First-principles data

Within r²SCAN+rVV10, 2,2,6,6-tetramethyl-3,5-heptanedione (enol) adsorbed on α-cristobalite SiO2(101) with 2.4 OSiMe3 and 2.4 OH per nm² (associative (non-dissociative) adsorption at 0.61 nm⁻²) (remark: one of several forms of this termination) is found to have a length of the shortest O-H···O H-bond, measured from the surface H atom to the acceptor of 1.73 Å, a largest Δd(C-C) on adsorption of 0.013 Å and a largest adsorption-induced change in O-H bond length of -0.011 Å.
Within r²SCAN+rVV10, HNMe2 adsorbed on Si(100)-(2×1), with one OH and one H on each dimer, and every OH on the same side of the row (associative (non-dissociative) adsorption at 0.85 nm⁻²) is found to have a minimum H-bond length, surface O-H···N (H···acceptor distance) of 1.55 Å.
Within r²SCAN+rVV10, HNMe2 adsorbed on hydroxylated α-Al2O3(0001), with 15.3 bridging OH per nm² (associative (non-dissociative) adsorption at 0.73 nm⁻²) is found to have a minimum H-bond length, surface O-H···N (H···acceptor distance) of 1.89 Å.
NH2 adsorbed on β-Si3N4(0001) with 6.0 OH and 6.0 NH per nm² (coverage 0.67 per nm², intact) was studied in r²SCAN+rVV10 (remark: the surface is metastable, as it has a lower form), where its minimum H-bond length, surface O-H···N (H···acceptor distance) equals 1.74 Å and its largest adsorption-induced change in N-H bond length equals -0.003 Å.
SiMe2(NMe2)2 adsorbed on TiN(111), with a full layer of O in the places of the next N, and H on one O in three (associative (non-dissociative) adsorption at 1.08 nm⁻²) was studied in r²SCAN+rVV10 (remark: an idealized termination; at best metastable, as a reacted form is lower in r2SCAN+rVV10), where its minimum H-bond length, surface O-H···N (H···acceptor distance) equals 1.51 Å, its largest adsorption-induced change in Si-N bond length equals 0.070 Å, its largest adsorption-induced change in C-N bond length equals 0.030 Å and its largest adsorption-induced change in Si-C bond length equals -0.017 Å.